Calculated properties

Compound; Case; Functional; net atoms-in-molecules (AIM) charge of the adsorbate [e]; Adsorption-induced work function change [eV]; Maximum harmonic vibrational wavenumber of the adsorbate [cm-1]
CH3CH(CH3)OH adsorbed on Ru(0001) precovered with 1.9 (EtCp) per nm²; 1.59 nm² cell; rev-vdW-DF2; -0.05; -0.26; 3244